First-principles data

formula & symmetry & case & theory & remark & result \\
\hline
Si$_2$Ti & Fddd, #70 & freestanding 1.24 nm (111) film, with a the shortest axis and c the longest, 20 atomic layers, both faces Si-terminated and cut 0.28 Å above the next Si layer, with 4.4 F atoms/nm² adsorbed in an ordered layer on the top face, 300 K, current along [10-1] & RPBE on rescaled r2SCAN geometries & not checked against measurements & Sharvin conductance per unit width with E$_F$ shifted by -0.2 eV 6.22 G₀/nm; Sharvin conductance per unit width with E$_F$ shifted by -0.1 eV 6.06 G₀/nm; Sharvin conductance per unit width with E$_F$ shifted by +0.1 eV 5.81 G₀/nm; Sharvin conductance per unit width with E$_F$ shifted by +0.2 eV 5.73 G₀/nm \\
NbP & I4$_1$md, #109 & freestanding 1.09 nm (112) film, 10 atomic layers, unlike faces with the top one Nb-terminated, with 3.4 H atoms/nm² adsorbed in an ordered layer on the top face, 300 K, current along [1-10] & RPBE on rescaled r2SCAN geometries & not checked against measurements; functionals differ widely on its moments & ballistic electrical conductance per unit transverse length 2.89 G₀/nm; Sharvin conductance per unit area 0.204 ×10¹⁵ S/m²; bulk-normalized ballistic conductance per area 2.98; ratio of electrical conductivity to that of the bulk for a common constant relaxation time 1.23; percentage of ballistic conductance carried by majority-spin electrons 52 %; ballistic conductance relative to the clean film along the same crystal direction 0.817 \\
Ni & Fm$\bar{3}$m, #225 & freestanding 1.1 nm (110) film, 9 atomic layers, 300 K, current along [1-10] & PBEsol & not checked against measurements & Sharvin conductance per unit width with E$_F$ shifted by -0.2 eV 19.8 G₀/nm; Sharvin conductance per unit width with E$_F$ shifted by -0.1 eV 20.3 G₀/nm; Sharvin conductance per unit width with E$_F$ shifted by +0.1 eV 24.2 G₀/nm; Sharvin conductance per unit width with E$_F$ shifted by +0.2 eV 22.5 G₀/nm \\
Ru2Si & Pnma & free-standing 0.7 nm thick (100) film, 16 atomic layers, both faces Ru-terminated and cut 0.18 Å above the next Si layer, 300 K, current along [010] & RPBE on rescaled r2SCAN geometries & not checked against measurements; functionals differ widely on its moments & ballistic electrical conductance per unit transverse length 7.05 G₀/nm; Sharvin conductance per unit area 0.770 ×10¹⁵ S/m²; bulk-normalized ballistic conductance per area 1.04; ratio of electrical conductivity to that of the bulk for a common constant relaxation time 0.773 \\